Mg2Ni (I4/mcm, tetragonal) by BEEF-vdW → ΔE_f -0.18 eV per atom; vs measured: Mg2Ni (P6222): formation enthalpy -51.9 kJ/mol
MgCdSSe (P3m1, trigonal), +2% biaxial strain in the (0001) plane by PET-MAD-S 1.6+D3(BJ) (machine-learned potential) → total energy per atom referenced to zero strain 5.246 meV per atom, mean in-plane stress σ_∥ (positive = tensile) 1.635 GPa
LiScSeTe (P3m1, trigonal) by PBEsol → mean atomic volume 24.8 Å³/atom
TiMoCu (P4/nmm, tetragonal) by r²SCAN → ρ × λ parallel to the c axis 16.00 10⁻¹⁶ Ω m²
Rb2MgGeTe4 (I-42m) by PET-OMAD-S (machine-learned potential) → mean atomic volume 34.0 Å³/atom
VSeCl (C2/m, monoclinic) by PBEsol+DMFT → largest lasting magnetic moment of any d shell in the paramagnetic regime 1.064 Bohr magnetons, maximum instantaneous local moment of a d shell 2.063 Bohr magnetons, quasi-particle mass in units of the bare band mass 2.478
In2GaAlSb3P (P1) by PBEsol (remark: doubtful: the gap is so narrow that the bands may be inverted) → reciprocal of the direction-averaged inverse hole effective mass 0.056 m_e
MgHgSi2P4 (I-4, tetragonal) by PBEsol (remark: without LO-TO splitting) → highest phonon wavenumber at q = 0 (without LO–TO splitting) 477 1/cm
V2Cu (P21/m) by PBEsol → density of states within about 0.2 eV of the Fermi energy 1.041 states/eV per atom, Hill shear modulus 58.73 GPa, Young's modulus (Voigt–Reuss–Hill average) 159.5 GPa, Hill-averaged Poisson ratio 0.358, v_L (polycrystal) 5.991 km s⁻¹, transverse sound velocity v_t of the polycrystalline aggregate 2.816 km s⁻¹
Pd2AgZn (Fm-3m, cubic) by BEEF-vdW → density of states within about 0.2 eV of the Fermi energy 0.221 states/eV per atom, mean carrier speed at the Fermi energy 8.528 10⁵ m/s
MnSeF (P3m1) by LDA (VWN) → density of states within about 0.2 eV of the Fermi energy 0.373 states/eV per atom, mean carrier speed at the Fermi energy 2.906 10⁵ m/s, spin polarization around the Fermi energy 91.38 %, largest atomic spin magnetic moment 3.736 Bohr magnetons
GaAlSb2 (P3m1, trigonal), +2% uniaxial strain along [0001] by WC (remark: doubtful: the gap is so narrow that the bands may be crossed or inverted) → theoretical minimum direct energy gap 0.086 eV